{"formula": "SnGeS2Se2", "sg": "P2_1/m", "xc": "HISS", "remark": "doubtful", "conduction-band effective mass [mₑ]": 0.39}
{"formula": "CuNbO3", "sg": "P-1", "xc": "HISS", "conduction-band effective mass [mₑ]": 1.50}
{"formula": "Ba2InGa3O8", "sg": "R-3m", "xc": "PBEsol+D3", "conduction-band effective mass [mₑ]": 0.27}
{"formula": "TiSiO4", "sg": "I41md", "xc": "r²SCAN", "conduction-band effective mass [mₑ]": 2.23}
{"formula": "Ga2GeS", "sg": "I-42d", "xc": "mBEEF", "conduction-band effective mass [mₑ]": 0.08}
{"formula": "Ag2Al2SSe3", "sg": "C2", "xc": "GGA-PBEsol", "conduction-band effective mass [mₑ]": 0.15}
{"formula": "Cs2TlSb", "sg": "P21/m", "xc": "LDA", "remark": "doubtful: the gap is so narrow that the bands may be inverted", "conduction-band effective mass [mₑ]": 0.54}
{"formula": "Al2Te2BrI", "sg": "P1", "xc": "HSE06+D3", "conduction-band effective mass [mₑ]": 0.38}
{"formula": "Li4Sr2AsPH2", "sg": "Amm2", "xc": "r²SCAN", "conduction-band effective mass [mₑ]": 0.82}
{"formula": "Sn4GeS4Se6", "sg": "Cm", "case": "isolated sheet, 1-layer", "xc": "rVV10", "conduction-band effective mass [mₑ]": 0.38}
{"formula": "MgCuAgI4", "sg": "I-4", "xc": "PBEsol+D3(BJ)", "conduction-band effective mass [mₑ]": 0.22}
{"formula": "MgAg2SiS4", "sg": "I-42m", "xc": "GGA-PBEsol", "conduction-band effective mass [mₑ]": 0.22}
{"formula": "HfPt2S2Se4", "sg": "C2/m", "xc": "HISS+SOC", "remark": "doubtful", "conduction-band effective mass [mₑ]": 0.70}
{"formula": "KLi2LuSb2", "sg": "P-3m1", "xc": "r²SCAN", "remark": "doubtful", "conduction-band effective mass [mₑ]": 0.57}
{"formula": "Bi2PoSe2", "sg": "R3m", "xc": "HSE06+D3(BJ)", "conduction-band effective mass [mₑ]": 0.13}
{"formula": "At2Br", "sg": "C2", "case": "isolated sheet, N = 4 layers", "xc": "r2SCAN+rVV10", "conduction-band effective mass [mₑ]": 0.55}
{"formula": "AgAsO3", "sg": "C2/m", "xc": "PBEsol+D3(BJ)", "remark": "doubtful: the gap is so narrow that the bands may be inverted", "conduction-band effective mass [mₑ]": 0.22}
{"formula": "RbCrSe2", "sg": "R-3m", "xc": "GGA-PBEsol", "conduction-band effective mass [mₑ]": 0.35}
{"formula": "Mg2Zn8Se2Te5S3", "sg": "Pm", "xc": "r²SCAN", "conduction-band effective mass [mₑ]": 0.16}
{"formula": "MgGa2Te4", "sg": "I-42m", "xc": "r²SCAN", "conduction-band effective mass [mₑ]": 0.14}
{"formula": "Ca2PbI6", "sg": "P-31m", "case": "isolated sheet, N = 3 layers", "xc": "HSE06+D3", "conduction-band effective mass [mₑ]": 0.69}
{"formula": "Zr4S7Se", "sg": "Cm", "case": "isolated sheet, 1-layer", "xc": "rVV10", "conduction-band effective mass [mₑ]": 0.50}
{"formula": "MnNiS2O8", "sg": "P-3m1", "xc": "GGA-PBEsol", "remark": "doubtful", "conduction-band effective mass [mₑ]": 4.28}
{"formula": "NbCoSi", "sg": "F-43m", "xc": "revTPSS", "conduction-band effective mass [mₑ]": 0.22}